crystal; case; theory; energy difference ΔE with respect to the unstrained lattice [meV atom⁻¹]; average in-plane normal stress (+ tensile, − compressive) [GPa]
chalcopyrite silver indium sulfide; under biaxial strain of +2% in the (110) plane; GGA-PBEsol; 4.889; 1.768